Mo(110)/w-Al0.67Sc0.33N(0001)/Mo(110) capacitor in short circuit, 8 cation planes thick, ordered alloy with zigzag chains of the rarer cation, bcc Mo strained to fit the film, single domain, with Ga in place of all the outermost cations at its top interface, polarized toward the top interface, at the interface that the polarization points away from by r²SCAN+rVV10 (remark: not checked against measurements) → distance between the film's outermost cation plane and the first electrode plane 2.55 Å, buckling of the interfacial electrode plane 0.29 Å, total Bader charge in the interface-side half of the electrode slab 3.51 e/nm², average atoms-in-molecules (AIM) charge q(N) of the film's outermost nitrogen -2.02 e, maximum protrusion of film nitrogen beyond the film's outermost cations 0.87 Å